Crystal & Space group & Functional & Mixing enthalpy with respect to I4/mcm TlHBr2 and I4/mcm TlHI2 [meV atom⁻¹] \\
\hline
Tl2H2IBr3 & Fmm2 & rVV10 & 4.946 \\